Compound & Case & Method & Remark & W-F distance in the transition state (breaking bond) [Å] & Magnitude of the transition state's imaginary frequency (rigid slab) [cm-1] & Net Bader charge on the adsorbate in the transition state [e] & Zero-point correction to the forward barrier [eV] \\
\hline
the reaction WOF4* → WOF3* + F* on Si-terminated tetragonal WSi2(112) precovered with 7.2 H per nm² & 1.24 nm² cell & rev-vdW-DF2 & the barrier may be too high, as the path starts above the reactants' lowest state; the layer rearranges into a higher form than its reference, and a lower one may exist & 2.03 & 53 & -0.42 & -0.02 \\